CaLaFeTaO$_6$ (Pc, No. 7) / r2SCAN+U (remark: without LO-TO splitting) / ω$_{max}$(Γ) 765 1/cm